Simulation summary

PdSi2Ti in Pmn21, #31, +2% uniaxial strain along [100] by PBE → calculated energy gap 0.00 eV
ClCs2F in P4/mbm, #127 by PBEsol → calculated energy gap 4.79 eV